Q: What does PBEsol on r2SCAN+rVV10 geometries give for free-standing wz-ZnO(0001) (bulk space group P6_3mc, thickness of 10 cation layers) (adsorbate-free) (remark: not checked against measurements; the relaxation didn't fully converge; unsure, as the film's gap is nearly or fully closed in r2SCAN+rVV10)?
A: The vacuum level offset ΔE_vac (positive polar face minus negative polar face) is -3.54 eV.

Q: What does r2SCAN+rVV10 give for the etch step *TiBr + HBr(g) → *TiBr-Br + H (on 1 O) (HBr splitting its H-Br bond; once the site has reacted with 1 HBr) on bare rutile TiO2(110) (1.15 nm² cell) (remark: not checked against measurements; a barrierless path may exist; a higher saddle may lie on the way; a lower path may exist; other bonds change too; sensitive to the slab's thickness; the product isn't quite the equation's; the saddle covers only a later part of the step; the saddle covers only part of the step)?
A: The transition-state energy relative to the final state, ETS − EFS is 0.37 eV.

Q: What does transition-state theory on optB88-vdW//r2SCAN+rVV10 (no better than guessing on published processes) give for the initial uptake of tricarbonyl(trimethylenemethane)ruthenium after the inhibitor 2,2,6,6-tetramethyl-3,5-heptanedione (enol) (100 Pa; a layer with a one-molecule gap in each cell wherever it stays) on bare Ru(0001) against SiOCH (modelled by methylated amorphous SiO2 with 2.8 Si-CH3 and 1.4 OH per nm²) (precursor pressure of 10 Pa) (remark: r2SCAN+rVV10 missed its lab check on sticking probabilities; first steps on ideal surfaces, not a film's selectivity; one patch of a glass that a learned potential made; the limits are for a further step that takes 1 s or no time; the slab may have a lower form; this approach missed its lab check on selectivity; uptake on Ru(0001) is rough; uptake on SiOCH may be too low)?
A: The log10 uptake-rate ratio, Ru(0001) over SiOCH, at 250 °C (lower bound) is 7.5, the log10 uptake-rate ratio, Ru(0001) over SiOCH, at 350 °C (lower bound) is 7.0, the upper end of the range of log10(rate on Ru(0001) / rate on SiOCH) for uptake at 250 °C is 9.1 and the upper end of the range of log10(rate on Ru(0001) / rate on SiOCH) for uptake at 350 °C is 10.5.

Task: estimate the DFT-r2SCAN result for C_{O} in monoclinic ZrO2 (-2 charge state, on the oxygen site with 4 zirconium neighbors between 2.15 and 2.27 Å) (remark: such values missed their lab check).
Answer: initial-state chemical shift of the oxygen 1s binding energy for one atom 2.6 Å from the centre of the defect, referenced to the perfect lattice -0.56 eV, initial-state O 1s core-level binding-energy shift relative to the perfect crystal (single atom 2.7 Å from the defect center, lower value of the 2 inequivalent sites at that distance) -0.47 eV, O 1s BE(defective) − BE(pristine), initial state only, single atom, higher-valued of 2 kinds of site at 2.7 Å from the defect centre -0.41 eV, initial-state chemical shift of the O 1s binding energy with respect to the defect-free host, averaged over 2 atoms located 2.8 Å from the center of the defect -0.41 eV, initial-state chemical shift of the O 1s binding energy with respect to the defect-free host, averaged over 2 atoms located 3.0 Å from the center of the defect -0.36 eV and initial-state chemical shift of the oxygen 1s binding energy for one atom 3.1 Å from the centre of the defect, referenced to the perfect lattice -0.40 eV

Task: estimate the HSE06-D3(BJ)//r2SCAN+rVV10 with a CCSD(T) cluster correction result for the reaction O-MoCl4* + HCOOH → O-MoCl3(O2CH)* + HCl (co-reactant's ligand exchange; following O-H* + MoCl5 → O-MoCl4* + HCl; the grafted Mo is bonded to one O of the surface) on α-cristobalite SiO2(101) surface with a single-silanol density of 4.9 nm⁻² (1.63 nm² simulation cell) (remark: r2SCAN+rVV10 missed its lab check on barriers; a lower path may exist).
Answer: activation energy from the adsorbed state 0.88 eV, TS energy vs. separated reactants 0.00 eV and activation energy of the reverse reaction starting from the adsorbed products 0.17 eV

Task: estimate the DFT-r2SCAN result for a Zn atom (bonded to 3 O; to 4 O without the defect; 3.14 Å from the defect) at an O vacancy (charge +2; the missing O was bonded to 2 In and 1 Ga; nearest metals In at 2.4 Å, In at 2.5 Å, Ga at 2.9 Å, Ga at 3.0 Å and Zn at 3.1 Å) in low-density amorphous InGaZnO4 (5.53 g/cm³) (remark: not checked against measurements; a learned potential made the glass; without the cell's charged background, about 0.2 eV higher per unit of positive charge; with the core hole its sign may differ).
Answer: initial-state Zn 1s binding energy relative to the average for zinc in the defect-free film 0.82 eV and Zn 1s binding energy shift in the initial-state approximation, relative to the same atom without the defect 0.28 eV

Task: estimate the r2SCAN+rVV10 result for Cu adatom on a free-standing 1H-MoTe2 monolayer containing a single top-layer Te vacancy (deposited from above, final relaxed position).
Answer: Cu Bader charge -0.10 e, local magnetic moment on the Cu atom from Hirshfeld partitioning 0.11 Bohr magnetons, net magnetic moment (spin) 1 Bohr magnetons and shortest Cu-Mo distance 2.56 Å

Task: estimate the scalar-relativistic r2SCAN result for an isolated pair of neutral Al and Ti atoms (lowest electronic state found, head-on collision, by centre-of-mass energy) (remark: not checked against measurements).
Answer: minimum internuclear distance at a collision energy of 300 eV 0.650 Å, minimum internuclear distance at a collision energy of 1000 eV 0.4282 Å and minimum internuclear distance at a collision energy of 3000 eV 0.2738 Å

Q: What does r2SCAN+rVV10 give for Na adatom on a free-standing 1H-WS2 monolayer containing a single top-layer S vacancy (TS for passing through the sheet)?
A: The energy cost of deforming the sheet is 7.00 eV.

Task: estimate the r2SCAN+rVV10 result for Me2AlCl on H-terminated Si(111) (one H per top-layer Si atom) (0.87 intact molecules per nm²).
Answer: shortest bond length between an Al atom of the adsorbate and an H atom of the surface 2.01 Å and largest change in aluminum-chlorine bond length on adsorption 0.022 Å

Q: What does DD-r2SCAN give for the H_{i}-N_{C} associate in 4H-SiC (space group P63mc, hexagonal) (C_k site, net magnetic moment 1 μB when the charge is +1 and 0 μB when it is 0) (remark: one charge is never the lowest (negative U); such values missed their lab check)?
A: The vertical emission energy for radiative electron capture at charge state +1 is 2.03 eV and the optical ionization energy (vertical) for hole detrapping from charge +1 is 1.47 eV.

Q: What does r2SCAN+rVV10 give for (cyclopentadienyl)tris(dimethylamido)hafnium adsorbed on a full inhibitor layer of benzotriazole (bound by benzotriazole → C6H4N3* + ½ H2; 4.7 per nm²), less one molecule per cell, on bare Cu(111) (1.48 nm² cell) (remark: not checked against measurements)?
A: The molecular adsorption energy (negative if bound) is -0.83 eV.

Task: estimate the PBEsol ΔSCF on r2SCAN geometries result for Si_{La} in hexagonal La2O3 (charge +1, atom: O with 5 La at 2.38 to 2.86 Å, 3.6 Å from the defect) (remark: such values missed their lab check).
Answer: O 1s core-level shift relative to the same site in the perfect crystal -0.18 eV and O 1s binding energy minus its site-averaged value in the defect-free lattice -0.43 eV

Q: What does rev-vdW-DF2 give for (CH3)3CNH on Mo(321)?
A: The closest N(ads)–Mo(surf) contact is 2.15 Å, the C-C bond length of the adsorbed species is 1.53 Å and the C-N bond length of the adsorbed species is 1.50 Å.

Task: estimate the ωB97M-V//ωB97X-D3(BJ) result for the gas-phase dissociation GaCl3(NCMe)⁺ → GaCl2(NCMe) + Cl⁺ (NCMe: acetonitrile) (remark: not checked against measurements).
Answer: fragmentation energy at 0 K 7.52 eV

Task: estimate the RPBE result for a single Cu adatom on Ru(0001) covered by one pseudomorphic W layer (remark: the same calculation in r2SCAN+rVV10 missed its lab check on metal adatoms; the added element's arrangement is assumed).
Answer: adsorption energy relative to the free atom (negative = bound) -3.269 eV

Task: estimate the DFT (LDA) result for rock salt GaN with Yb on 33.3% of the cation sites (stress-free, one quasi-random Ga32Yb16N48 cell) (remark: not checked against measurements).
Answer: a 4.445 Å

Q: What does r2SCAN+rVV10 give for a freestanding Hf0.5Zr0.5O2 membrane with (111) faces and 6 cation layers, derived from the polar oIII polymorph (Pca2_1) (c-axis polarization, Hf and Zr occupying alternate planes, 1×2 lateral cell, adsorbed OH⁻ on the positive face and H⁺ on the negative face, each at a coverage of 2 per 91 Å²) (remark: not checked against measurements)?
A: The ⟨dM–O⟩ for μ_2-O at the negative polar surface is 2.00 Å, the avg. O Bader charge (bound to 2 cations, negative polar face) is -1.27 e, the ⟨dM–O⟩ for μ_3-O at the negative polar surface is 2.15 Å, the avg. O Bader charge (bound to 3 cations, negative polar face) is -1.34 e, the ⟨dM–O⟩ for μ_4-O at the negative polar surface is 2.18 Å and the avg. O Bader charge (bound to 4 cations, negative polar face) is -1.33 e.

Task: estimate the DFT-HSE06 result for a-In-Ga-Zn-O (In:Ga:Zn = 2:1:3) containing an O_i defect (at a site where it rests at charge 0 as a peroxide ion, with O bonded to Zn at 1.95 Å, Zn at 1.97 Å, Zn at 2.43 Å, and O bonded to Zn at 1.95 Å, In at 2.22 Å, Fermi level at the conduction band minimum, against ½O2) (remark: a learned potential made the glass; not checked against measurements, and a related check on crystals missed; one site in one model).
Answer: formation energy of the defect in the 0 charge state 0.88 eV and formation energy of the defect in the -2 charge state -0.57 eV

Task: estimate the PBEsol on r2SCAN geometries result for one impact of a neutral 25 eV He atom on pristine monoclinic HfO2(-111) (incident along the normal, aimed at a point 0.1 Å from the highest Hf atom, on a line that passes 1.69 Å from O at the top and 0.10 Å from Hf 0.9 Å below the top, slab at 0 K, at the moment of the greatest force on the projectile) (remark: not checked against measurements; one trajectory, not a mean).
Answer: potential energy with respect to the substrate at rest and the projectile at infinite separation 23.99 eV

Task: estimate the B2GP-PLYP-D3(BJ)//ωB97X-D3(BJ) result for the gas-phase dissociative electron attachment e⁻ + GaBr3(NHMe2) → GaBr2(NHMe2) + Br⁻ (remark: not checked against measurements).
Answer: 0 K thermochemical limit for the reaction 0.69 eV

Q: What does PBEsol in Quantum ESPRESSO on VASP's geometries give for a monolayer of NbOBr2 isostructural with NbOI2 (+2% isotropic in-plane strain, all dipoles reversed in unison, cell fixed along the path) (remark: not checked against measurements)?
A: The switching barrier is 64.16 meV per 8-atom cell.

Task: estimate the DFT-r2SCAN result for Σ3 (55-7)/(-1-13)[1-10] asymmetric tilt grain boundary in fcc Al (remark: not checked against measurements; a lower structure may exist).
Answer: separation work 1.59 J/m2

Task: estimate the rev-vdW-DF2 result for CCC on the mixed aluminum/cobalt-terminated CoAl (110) surface (remark: this method missed its lab check; the program warned about an electronic state).
Answer: reaction energy of formation from gaseous CH4 and gaseous H2 4.99 eV